DFT results

CaMg$_{5}$Ag$_{6}$ (Immm, orthorhombic); r2SCAN meta-GGA; mean Bader basin volume (Ca) 13.2 Å³; mean Bader basin volume (Mg) 6.8 Å³; mean Bader basin volume (Ag) 30.6 Å³
Tl$_{2}$Ag$_{2}$PuSe$_{4}$ (C2/m, monoclinic); r2SCAN+rVV10; mean Bader basin volume (Tl) 29.7 Å³; mean Bader basin volume (Ag) 19.1 Å³; mean Bader basin volume (Pu) 19.9 Å³; mean Bader basin volume (Se) 29.3 Å³
V$_{2}$CrFe (P4/mmm, tetragonal); r2SCAN meta-GGA; mean Bader basin volume (V) 11.1 Å³; mean Bader basin volume (Cr) 13.7 Å³; mean Bader basin volume (Fe) 14.9 Å³
SrNi$_{2}$Cu (R-3m, rhombohedral); r2SCAN meta-GGA; mean Bader basin volume (Sr) 20.6 Å³; mean Bader basin volume (Ni) 17.7 Å³; mean Bader basin volume (Cu) 18.3 Å³
HfTi$_{2}$C$_{3}$ (P-3m1, trigonal); r2SCAN meta-GGA; mean Bader basin volume (Hf) 10.7 Å³; mean Bader basin volume (Ti) 8.0 Å³; mean Bader basin volume (C) 13.0 Å³
Sr3CuIn3 (C2/m); r2SCAN meta-GGA; mean Bader basin volume (Sr) 22.8 Å³; mean Bader basin volume (Cu) 24.3 Å³; mean Bader basin volume (In) 41.5 Å³
CrUMoO$_{6}$ (P-31c, trigonal); r2SCAN+U; mean Bader basin volume (Cr) 7.7 Å³; mean Bader basin volume (U) 14.2 Å³; mean Bader basin volume (Mo) 12.7 Å³; mean Bader basin volume (O) 12.2 Å³
Y$_{2}$CuZn (P4/mmm, tetragonal); r2SCAN meta-GGA; mean Bader basin volume (Y) 17.1 Å³; mean Bader basin volume (Cu) 26.0 Å³; mean Bader basin volume (Zn) 26.5 Å³
IrBi₄ (I4₁/a); r2SCAN+rVV10; mean Bader basin volume (Ir) 22.8 Å³; mean Bader basin volume (Bi) 29.4 Å³
CuFe$_{5}$O$_{8}$ (F-43m, cubic); r2SCAN+U; mean Bader basin volume (Cu) 11.9 Å³; mean Bader basin volume (Fe) 8.0 Å³; mean Bader basin volume (O) 12.2 Å³
Zr4InSbN2 (P-6m2); r2SCAN meta-GGA; mean Bader basin volume (Zr) 14.5 Å³; mean Bader basin volume (In) 29.0 Å³; mean Bader basin volume (Sb) 27.2 Å³; mean Bader basin volume (N) 13.0 Å³
Ca2LaMg2 (Cmcm); r2SCAN meta-GGA; mean Bader basin volume (Ca) 20.8 Å³; mean Bader basin volume (La) 44.4 Å³; mean Bader basin volume (Mg) 41.2 Å³